| formula | symmetry | case | theory | remark | relative total energy (Fmmm phase taken as zero) [meV per atom] |
|---|---|---|---|---|---|
| α-pentatantalum trisilicide | I4/mcm | started as I4/mcm | MACE-MPA-0 (machine-learned potential) | - | 0.000 |
| CuGe2 | I4/mcm | started as I4/mcm | GGA-PBE | doubtful: it includes the strain energy of another functional's geometry | 2.61 |